DFT results

Within PBE0-D3(BJ)/SMD//B3LYP-D4, the aqueous cleavage of the Si-H bond of Si-H at a corner of a ten-atom cage cut from silicon and capped with H, as on a (111) face (a cluster model of silicon) by water (3 additional explicit water molecules, pure water, associative mechanism) (remark: this method missed its lab check) is found to have a free energy of the pre-reaction complex with respect to the isolated reactants at 25 °C of 16.8 kJ mol⁻¹, a Gibbs energy of the addition intermediate at 25 °C measured from the isolated reactants of 111.6 kJ mol⁻¹, a ΔG(separated reactants → TS2) at 25 °C (2 H transfers with Si–H bond breaking) of 135.1 kJ mol⁻¹ and a ΔGPC relative to isolated reactants (T = 25 °C) of -18.4 kJ mol⁻¹.

Within r2SCAN on HSE06 geometries, molybdenum at an interstitial site in monoclinic hafnium dioxide (charge +2, spin 1, about Ci symmetry, nucleus: Hf with 7 O at 2.03 to 2.23 Å, 3.83 Å from the atom with the most spin, mean of 2 alike) (remark: the ground state is unsure) is found to have a N↑ − N↓ in the atom's Voronoi cell of 0.006 electrons.

a SiH2I2 surface species on tetragonal MoSi2(110) with Mo and Si in the outermost layer was studied in RPBE//rev-vdW-DF2 (remark: the same calculation in rev-vdW-DF2 missed its lab check on binding energies), where its ΔG of adsorption at 200 °C and a pressure of 10 Pa, harmonic adsorbate model equals -0.14 eV, its ΔG of adsorption at 300 °C and a pressure of 10 Pa, harmonic adsorbate model equals 0.12 eV and its ΔG of adsorption at 400 °C and a pressure of 10 Pa, harmonic adsorbate model equals 0.38 eV.

the surface step NH* + O* → OH* + N* over Al/Ni-terminated NiAl(110) was studied in optB88-vdW//rev-vdW-DF2 (remark: the same calculation in rev-vdW-DF2 missed its lab check), where its reaction barrier referenced to the separately adsorbed reactants equals 1.69 eV.

Within r2SCAN-D4//ωB97X-D3(BJ), the gas-phase dissociation GeMe3(SiCl3) → GeMe2(SiCl3) + CH3 (remark: not checked against measurements) is found to have a bond strength (BDE, 0 K) of 3.06 eV.

Within RPBE on r2SCAN+rVV10 geometries, one Ca atom on free-standing pristine monolayer InSe (remark: the same calculation in r2SCAN+rVV10 missed its lab check; may not be converged) is found to have a transition-state energy for penetration relative to the free atom of 0.09 eV.

Within rev-vdW-DF2, Sb in place of one Rh atom 1.8 Å below the Rh(100) surface is found to have a Sb height above the topmost atoms of the clean surface of -1.75 angstrom, a Δr(Sb) relative to the lattice site of 0.08 angstrom, a minimum Sb–Rh interatomic distance of 2.68 angstrom, a Bader charge on Sb of 0.82 e and a maximum host-atom displacement of 0.10 angstrom.

Within harmonic transition-state theory on RPBE//rev-vdW-DF2, the reaction CH* → C* + H* on Al-terminated RuAl(100) (remark: the barrier may be too low, as DFT didn't follow the whole path) is found to have a 200 °C forward rate constant, log10(k/s⁻¹) of -3.5, a 300 °C forward rate constant, log10(k/s⁻¹) of -0.6, a 400 °C forward rate constant, log10(k/s⁻¹) of 1.4 and a common logarithm of the rate constant of the back reaction in s⁻¹ per site, at 300 °C and unit coverages of 2.9.

An oxygen–silicon divacancy in sinoite (disilicon dinitride oxide) (charge -1, spin 1/2, about C1 symmetry, nucleus: N with 2 Si at 1.63 Å, 3.05 Å from the atom with the most spin) was studied in PBEsol on HSE06 geometries (remark: the sign means little, as η is near 1), where its ¹⁴N nuclear quadrupole coupling constant equals 0.77 MHz.

Within transition-state theory on optB88-vdW//r2SCAN+rVV10, the reaction Mo(cht)(CO)3 → Mo(cht)(CO)2* + CO* (Mo(cht)(CO)3 = tricarbonyl(cycloheptatriene)molybdenum) at a full inhibitor layer of bis(dimethylamino)dimethylsilane (bound by SiMe2(NMe2)2 → SiC6H17N2* + ½ H2; 2.0 per nm²) on bare Mo(110) surface (lateral cell area 1.54 nm², under 10 Pa of gas) (remark: not checked against measurements; from a constrained structure, not a true saddle; the inhibitors move aside, over an unknown barrier; the rate leaves out the wait in a deeper state, so may be far too fast; the top may be a constrained point on the way into the layer; with estimated vibrations) is found to have a log10 of the site-normalized net reaction rate in s⁻¹ at 150 °C, with competing channels neglected of -5.7, a log10 of the site-normalized net reaction rate in s⁻¹ at 250 °C, with competing channels neglected of -5.3 and a log10 of the site-normalized net reaction rate in s⁻¹ at 350 °C, with competing channels neglected of -5.0.

Within r2SCAN+rVV10, MoO2Cl2 adsorbed on bare Cu(111) surface (0.88 nm² surface unit cell) is found to have a minimum interatomic distance between Mo of the adsorbed molecule and Cu of the substrate surface of 2.62 angstrom, a minimum interatomic distance between O of the adsorbed molecule and Cu of the substrate surface of 2.05 angstrom, a minimum interatomic distance between Cl of the adsorbed molecule and Cu of the substrate surface of 2.49 angstrom, a maximum Mo-Cl bond elongation upon adsorption of 16 % and a net Bader charge of the adsorbed molecule of -0.77 e.

Within transition-state theory on PBE0-D3(BJ)//ωB97M-V, the gas-phase reaction Hf(OMe)3(OEt) → HfH(OMe)3 + MeCHO (remark: not checked against measurements; the saddle lies below the separated products) is found to have a log10(k∞/s⁻¹) at 200 °C of -9.7, a log10(k∞/s⁻¹) at 300 °C of -5.6 and a log10(k∞/s⁻¹) at 400 °C of -2.7.

A Zn atom (bonded to 4 O; 3.90 Å from the defect) at interstitial H (charge +1; as a hydroxyl; nearest metals In at 2.6 Å, In at 2.6 Å, Zn at 2.7 Å, Zn at 2.8 Å and Zn at 3.0 Å) in amorphous In-Zn oxide (In:Zn = 2:1) was studied in DFT (r2SCAN) (remark: such values missed their lab check; a learned potential made the glass; includes a lasting rearrangement of the glass), where its ⁶⁷Zn quadrupole coupling constant (C_Q) equals -21.3 MHz and its EFG asymmetry parameter η equals 0.10.

one Pd atom on free-standing monolayer 1H-TaS2 with one S vacancy in the upper face (where it lands from below) was studied in rev-vdW-DF2 (remark: the same calculation in r2SCAN+rVV10 missed its lab check), where its height above the mid-plane of the sheet equals -1.49 angstrom.

Within DFT (r2SCAN), palladium at an interstitial site in aluminium nitride (AlN) (remark: the spin is unsure; a lower state may be missing) is found to have a m_loc(Pd), q = +3, PAW-sphere projection of 0.34 Bohr magnetons, a m_loc(Pd), q = +2, PAW-sphere projection of 0.90 Bohr magnetons and a m_loc(Pd), q = +1, PAW-sphere projection of 0.51 Bohr magnetons.

An oxygen substitutional on carbon adjacent to the carbon vacancy in 4H-carborundum (ground-state configuration in each charge state) was studied in DFT (r2SCAN) (remark: not checked against measurements), where its lowest principal value of the force dipole tensor at defect charge q = +1, Fermi level at the top of the valence band (positive when it dilates the crystal) equals -22.7 eV, its middle eigenvalue of the elastic dipole tensor, charge state +1, EF at the valence band maximum (positive for lattice expansion) equals -1.3 eV and its largest eigenvalue of the defect force-dipole tensor at charge +1, with the Fermi level at the valence band edge (positive when the defect expands the lattice) equals 14.8 eV.